First-principles data

According to r²SCAN+rVV10, the etch step (*O)3SiF + HF(g) → (*O)2SiF2 + *OH (HF breaking the Si-O back bond) on α-quartz SiO2(10-10) with a vicinal silanol density of 7.6 nm⁻² (1.31 nm² cell) (remark: charges from the smooth valence density) has a net charge of the gas-derived atoms at the transition state from Bader analysis of -0.11 e and a Σq_Bader (gas-derived atoms, products adsorbed) of -0.17 e. At the r²SCAN+rVV10 level, the etch step (*N)2(*NH)SiH + HCl(g) → (*N)(*NH)SiHCl + *NH (HCl breaking the Si-N back bond (to *N)) on Si-H/NH-terminated β-Si3N4(0001) at 6.0 and 6.0 nm⁻² respectively (1.50 nm² cell) (remark: charges from the smooth valence density) shows a net charge of the gas-derived atoms at the transition state from Bader analysis of -0.35 e and a Σq_Bader (gas-derived atoms, products adsorbed) of -0.33 e.